Simulation summary

MACE-MPA-0 (machine-learned potential) predicts that Fe2Hf3Si4 [C2/m] has a B0 of 162 GPa.